First-principles data

r²SCAN gives Al9Ir2 in P2_1/c an elastic modulus c44 of 90.6 GPa, an elastic modulus c55 of 66.3 GPa, an elastic modulus c66 of 80.0 GPa, an elastic modulus c15 of -20.8 GPa, an elastic modulus c25 of 5.2 GPa and an elastic modulus c35 of -14.5 GPa.

r2SCAN+rVV10 gives C16H14CdO7 in P-1 an elastic modulus c11 of 58.8 GPa, an elastic modulus c12 of 16.3 GPa, an elastic modulus c13 of 46.9 GPa, an elastic modulus c22 of 23.4 GPa, an elastic modulus c23 of 17.9 GPa and an elastic modulus c33 of 85.8 GPa.

r2SCAN+rVV10 gives Sc5Bi4Te in I4/m an elastic modulus c16 of 17.9 GPa.

r²SCAN predicts that Sc7As2Te2 in Imm2 has an elastic modulus c11 of 148 GPa, an elastic modulus c12 of 59.5 GPa, an elastic modulus c13 of 48.6 GPa, an elastic modulus c22 of 116 GPa, an elastic modulus c23 of 46.0 GPa and an elastic modulus c33 of 144 GPa.